Computed values

When a Ga atom (bonded to 4 O; 3.39 Å from the defect) at interstitial H (charge -1; as a hydroxyl; nearest metals Ga at 2.4 Å, Ga at 2.5 Å, Ga at 2.6 Å, Ga at 2.8 Å and Zn at 3.0 Å) in a-GaZnO (Ga:Zn = 2:1) is calculated with HSE06 on r2SCAN geometries (remark: such values missed their lab check; a learned potential made the glass; metals trap two of the electrons; includes a lasting rearrangement of the glass), the quadrupole coupling C_Q of ⁷¹Ga is 12.3 MHz.
When a Ga atom (bonded to 4 O at 1.81 to 1.86 Å) in amorphous In-Ga-Zn oxide (In:Ga:Zn = 2:3:1) (defect-free, quenched sample 5) is calculated with r2SCAN with semicore states (remark: such values missed their lab check; a learned potential made the glass), the quadrupole coupling C_Q of ⁷¹Ga is 14.7 MHz.
When a Ga atom (bonded to 4 O; 3.42 Å from the defect) at an O vacancy holding two H (charge 0; as two H on metals; the missing O was bonded to 1 In, 1 Ga and 1 Zn; nearest metals Ga at 1.8 Å, Zn at 1.9 Å, In at 2.2 Å, Ga at 3.2 Å and Ga at 3.5 Å) in amorphous In-Ga-Zn oxide (In:Ga:Zn = 3:2:1) is calculated with HSE06 on r2SCAN geometries (remark: such values missed their lab check; a learned potential made the glass), the quadrupole coupling C_Q of ⁷¹Ga is 19.9 MHz.
We ran LAK on r2SCAN geometries on a Ga atom (bonded to 4 O; 3.23 Å from the defect) at interstitial H (charge +1; as a hydroxyl; nearest metals Zn at 2.5 Å, Ga at 2.5 Å, Ga at 2.6 Å, Zn at 2.6 Å and Ga at 2.7 Å) in a-InGaZnO (In:Ga:Zn = 1:4:1) (remark: such values missed their lab check; a learned potential made the glass; the sign means little, as η is near 1) and found that its quadrupole coupling C_Q of ⁷¹Ga is 8.4 MHz.
We ran r2SCAN on a Ga atom (bonded to 4 O; 3.23 Å from the defect) at an O vacancy (charge +2; the missing O was bonded to 1 In and 2 Ga; nearest metals Ga at 2.1 Å, Ga at 2.2 Å, In at 2.3 Å, Ga at 3.2 Å and In at 3.5 Å) in a-InGaO (In:Ga = 2:1) (remark: such values missed their lab check; a learned potential made the glass) and found that its quadrupole coupling C_Q of ⁷¹Ga is 18.1 MHz and its field-gradient asymmetry η is 0.47.
When a Ga atom (bonded to 5 O; 2.96 Å from the defect) at an O vacancy (charge +2; the missing O was bonded to 3 Ga and 1 Zn; nearest metals Ga at 1.9 Å, Ga at 2.3 Å, Zn at 2.5 Å, Ga at 2.8 Å and Ga at 3.0 Å) in a-GaZnO (Ga:Zn = 5:1) is calculated with HSE06 on r2SCAN geometries (remark: such values missed their lab check; a learned potential made the glass; includes a lasting rearrangement of the glass), the quadrupole coupling C_Q of ⁷¹Ga is -14.6 MHz.
We ran LAK on r2SCAN geometries on a Ga atom (bonded to 5 O; 3.09 Å from the defect) at an O vacancy holding one H (charge -1; as H on metal; the missing O was bonded to 3 Ga; nearest metals Ga at 2.0 Å, Ga at 2.0 Å, Ga at 2.6 Å, In at 3.2 Å and Ga at 3.3 Å) in amorphous In-Ga oxide (In:Ga = 1:2) (remark: such values missed their lab check; a learned potential made the glass; metals trap two of the electrons, and in HSE06 such forms are almost never as stable as charge +1) and found that its quadrupole coupling C_Q of ⁷¹Ga is 15.8 MHz.
We ran r2SCAN on a Ga atom (bonded to 4 O and 1 H; to 5 O without the defect; 1.74 Å from the defect) at an O vacancy with one H 2.9 Å away (charge -1; as H on metal; the missing O was bonded to 4 Ga; the metals nearest to the vacant site are Ga at 1.4 Å, Ga at 1.5 Å, Ga at 2.4 Å, Ga at 3.5 Å and Ga at 3.8 Å) in amorphous In-Ga oxide (In:Ga = 1:5) (remark: such values missed their lab check; a learned potential made the glass; metals trap two of the electrons, and in HSE06 such forms are almost never as stable as charge +1) and found that its quadrupole coupling C_Q of ⁷¹Ga is 19.1 MHz and its field-gradient asymmetry η is 0.24.
We ran LAK on r2SCAN geometries on a Ga atom (bonded to 4 O; 3.75 Å from the defect) at an O vacancy (charge +2; the missing O was bonded to 4 Zn; nearest metals Zn at 2.3 Å, Zn at 2.5 Å, Zn at 2.7 Å, Zn at 2.7 Å and Ga at 3.3 Å) in a-GaZnO (Ga:Zn = 1:1) (remark: such values missed their lab check; a learned potential made the glass) and found that its quadrupole coupling C_Q of ⁷¹Ga is 20.7 MHz.
When a Ga atom (bonded to 4 O; 3.30 Å from the defect) at an O vacancy (charge 0; the missing O was bonded to 1 Ga and 3 Zn; nearest metals Zn at 1.7 Å, Zn at 1.8 Å, Zn at 1.9 Å, Ga at 3.0 Å and Zn at 3.2 Å) in a-GaZnO (Ga:Zn = 1:2) is calculated with r2SCAN (remark: such values missed their lab check; a learned potential made the glass; includes a lasting rearrangement of the glass), the quadrupole coupling C_Q of ⁷¹Ga is -9.7 MHz and the field-gradient asymmetry η is 0.87.
We ran LAK on r2SCAN geometries on a Ga atom (bonded to 4 O; 2.49 Å from the defect) at interstitial H (charge +1; as a hydroxyl; nearest metals Ga at 2.4 Å, Ga at 2.5 Å, Ga at 2.5 Å, Ga at 2.6 Å and In at 3.2 Å) in a-InGaO (In:Ga = 1:1) (remark: such values missed their lab check; a learned potential made the glass) and found that its quadrupole coupling C_Q of ⁷¹Ga is 16.7 MHz.
When a Ga atom (bonded to 4 O; 3.49 Å from the defect) at interstitial H (charge -1; as H on metal; nearest metals Ga at 1.5 Å, Ga at 2.7 Å, Ga at 2.8 Å, Ga at 3.2 Å and Zn at 3.3 Å) in low-density a-InGaZnO4 model with ρ = 5.53 g·cm⁻³ is calculated with HSE06 on r2SCAN geometries (remark: such values missed their lab check; a learned potential made the glass; usually not the lowest form at this charge; includes a lasting rearrangement of the glass), the quadrupole coupling C_Q of ⁷¹Ga is 20.8 MHz.
When a Ga atom (bonded to 4 O at 1.83 to 1.93 Å) in amorphous Ga2O3 (a-Ga2O3) (melt-quench model no. 6, without defects) is calculated with LAK on r2SCAN geometries (remark: such values missed their lab check; a learned potential made the glass), the quadrupole coupling C_Q of ⁷¹Ga is 17.1 MHz.